4H-silicon carbide, P_Si–V_Si complex, hexagonal and quasi-cubic Si sites, net spin 3 μB at charge 0 and 2 μB at charge -1, metastable configuration at charge 0 by HISS (remark: such values missed their lab check) → PL band width W(0 K) for electron capture by the 0 state 0.32 eV, emission bandwidth at 0 K for hole capture by a center of charge -1 0.41 eV
alpha-Al2O3 (R-3c), La on Al's site, net spin 1 μB at charge +1 and 0 μB at charge 0 by HSE06 (remark: such values missed their lab check) → PL band width W(0 K) for electron capture by the +1 state 0.82 eV
rutile GeO2 (P42/mnm), Co on Ge's site, net spin 1 μB at charge 0 and 0 μB at charge -1 by DD-r²SCAN (remark: a lower electronic state was found; such values missed their lab check) → PL band width W(0 K) for electron capture by the 0 state 0.57 eV, emission bandwidth at 0 K for hole capture by a center of charge -1 0.55 eV
sphalerite (zinc sulfide), Sc_Zn defect, total spin moment of 0 μB in the +1 charge state and 1 μB in the 0 charge state by HISS (remark: such values missed their lab check) → PL band width W(0 K) for electron capture by the +1 state 0.27 eV, emission bandwidth at 0 K for hole capture by a center of charge 0 0.28 eV
rutile (titanium dioxide), Cu_Ti defect, total spin moment of 2 μB in the -1 charge state and 1 μB in the -2 charge state by HSE06 (remark: depends on the cell's size; such values missed their lab check) → PL band width W(0 K) for electron capture by the -1 state 0.43 eV
monoclinic IGZO (InGaZnO4) (P2/m), Li_Zn–N_O complex, cations ordered, O site, first shell of 2 Ga + 2 Zn with mean distance 2.03 Å, m_tot = 0 μB at q = 0 and 1 μB at q = -1, metastable (not lowest-energy) state at q = 0 by HISS (remark: one charge is never the lowest (negative U); a lower electronic state was found; such values missed their lab check) → PL band width W(0 K) for electron capture by the 0 state 0.51 eV
HZO (HfZrO4) (Pc), C_O–H_i complex, O position, neighbour shell 2 Hf + 1 Zr averaging 2.11 Å, spin moment 1 μB at q = 0, 0 μB at q = -1, metastable at q = -1 by HSE06 (remark: one charge is never the lowest (negative U); such values missed their lab check) → PL band width W(0 K) for electron capture by the 0 state 0.51 eV
monoclinic hafnium oxide (P2_1/c), Ba_Hf–H_i complex, total spin moment of 1 μB in the -2 charge state and 0 μB in the -3 charge state by DD-r²SCAN (remark: one charge is never the lowest (negative U); such values missed their lab check) → PL band width W(0 K) for electron capture by the -2 state 0.67 eV
diamond-cubic germanium (Fd-3m), Al_Ge–S_Ge complex, total spin moment of 0 μB in the +1 charge state and 1 μB in the 0 charge state by r²SCAN (remark: depends on the cell's size; such values missed their lab check) → PL band width W(0 K) for electron capture by the +1 state 0.04 eV, emission bandwidth at 0 K for hole capture by a center of charge 0 0.05 eV
silicon-I, Sb_Si–Si_i complex, net moment 0 μB in the +1 state and 1 μB in the 0 state, metastable atomic configuration in the +1 and 0 states by DD-r²SCAN (remark: such values missed their lab check) → PL band width W(0 K) for electron capture by the +1 state 0.08 eV, emission bandwidth at 0 K for hole capture by a center of charge 0 0.09 eV
beta-silicon nitride (P6_3/m), P_Si–P_Si complex, total spin moment of 1 μB in the -1 charge state and 0 μB in the -2 charge state by HSE06 (remark: it has rearranged away from the named sites; one charge is never the lowest (negative U); such values missed their lab check) → emission bandwidth at 0 K for hole capture by a center of charge -2 0.64 eV
diamond (carbon), Zn_C defect, total spin moment of 1 μB in the -1 charge state and 0 μB in the -2 charge state by HISS (remark: such values missed their lab check) → PL band width W(0 K) for electron capture by the -1 state 0.25 eV, emission bandwidth at 0 K for hole capture by a center of charge -2 0.24 eV
HfSiO4 (I41/amd), Sb on Hf's site, net spin 0 μB at charge +1 and 1 μB at charge 0 by HISS (remark: one charge is never the lowest (negative U); such values missed their lab check) → PL band width W(0 K) for electron capture by the +1 state 0.75 eV, emission bandwidth at 0 K for hole capture by a center of charge 0 0.67 eV
monoclinic gallium oxide, N_O–V_O complex, at O sites with 4 Ga neighbors (average 2.01 Å) and 4 Ga neighbors (average 2.01 Å), spin moment 1 μB in the +2 charge state and 0 μB in the +1 charge state, with the +2 charge state in a metastable structure by HSE06 (remark: such values missed their lab check) → PL band width W(0 K) for electron capture by the +2 state 0.57 eV
wurtzite AlN (P63mc), Al on N's site, net spin 3 μB at charge +1 and 2 μB at charge 0 by r²SCAN (remark: such values missed their lab check) → emission bandwidth at 0 K for hole capture by a center of charge 0 0.48 eV
wurtzite GaN (P63mc), F on N's site next to Sc on Ga's site, net spin 1 μB at charge +1 and 0 μB at charge 0 by HSE06 (remark: one charge is never the lowest (negative U); it has rearranged away from the named sites; such values missed their lab check) → emission bandwidth at 0 K for hole capture by a center of charge 0 0.46 eV
cubic cuprous oxide (Cu2O) (Pn-3m), Mg_Cu defect, spin-polarized, total moment 1 μB at charge state 0 and 0 μB at charge state -1, not the lowest-energy structure but a metastable one at charge state 0 by HSE06 (remark: such values missed their lab check) → emission bandwidth at 0 K for hole capture by a center of charge -1 0.15 eV
Si2N2O (Cmc21), Fe on Si's site, net spin 4 μB at charge 0 and 5 μB at charge -1 by r²SCAN (remark: such values missed their lab check) → PL band width W(0 K) for electron capture by the 0 state 0.57 eV
cubic scandium oxide, Zr_Sc defect, Sc site in a shell of 6 O, mean radius 2.12 Å, charge states 0 and -1 with net moments of 1 μB and 0 μB respectively by HISS (remark: one charge is never the lowest (negative U); such values missed their lab check) → emission bandwidth at 0 K for hole capture by a center of charge -1 0.58 eV
zinc-blende gallium arsenide, N_As–H_i complex, spin-polarized, total moment 1 μB at charge state 0 and 0 μB at charge state -1, not the lowest-energy structure but a metastable one at charge state -1 by DD-r²SCAN (remark: one charge would lose its carrier to a band; such values missed their lab check) → emission bandwidth at 0 K for hole capture by a center of charge -1 0.18 eV
cubic boron arsenide, H_i defect, spin-polarized, total moment 1 μB at charge state 0 and 0 μB at charge state -1, not the lowest-energy structure but a metastable one at charge state 0 by DD-r²SCAN (remark: such values missed their lab check) → PL band width W(0 K) for electron capture by the 0 state 0.29 eV, emission bandwidth at 0 K for hole capture by a center of charge -1 0.13 eV
hexagonal lanthanum oxide (P-3m1), N_O defect, total spin moment of 2 μB in the +3 charge state and 1 μB in the +2 charge state by HSE06 (remark: one charge is never the lowest (negative U); such values missed their lab check) → PL band width W(0 K) for electron capture by the +3 state 0.46 eV
cubic calcium fluoride (CaF2) (Fm-3m), La_Ca defect, spin-polarized, total moment 1 μB at charge state 0 and 0 μB at charge state -1, not the lowest-energy structure but a metastable one at charge state 0 by HSE06 (remark: such values missed their lab check) → emission bandwidth at 0 K for hole capture by a center of charge -1 0.56 eV
cubic yttrium oxide, Fe_Y defect, Y site in a shell of 6 O, mean radius 2.28 Å, charge states 0 and -1 with net moments of 5 μB and 4 μB respectively by DD-r²SCAN (remark: the host also self-traps holes; such values missed their lab check) → emission bandwidth at 0 K for hole capture by a center of charge -1 0.62 eV